{"compound": "Pt_Si associated with H near the interface between SiO2 and Si(001), model 3", "system": "3.4 Å deep in Si, measured from interface 1", "method": "HSE06", "remark": "one site in one model; not checked against measurements", "binding energy (positive if bound) relative to interstitial H 8.3 Å into the Si (Fermi level at the VBM of Si) [eV]": 1.06, "binding energy (positive if bound) relative to interstitial H 8.3 Å into the Si (Fermi level at mid-gap of Si) [eV]": 1.48, "binding energy (positive if bound) relative to interstitial H 8.3 Å into the Si (Fermi level at the CBM of Si) [eV]": 1.59}